Simulation summary

Task: estimate the PBEsol result for Si: the Si(001) surface with 1 P and 2 H added, and 2 Si removed, structure c40b70.
Answer: energy from the start 0.03 eV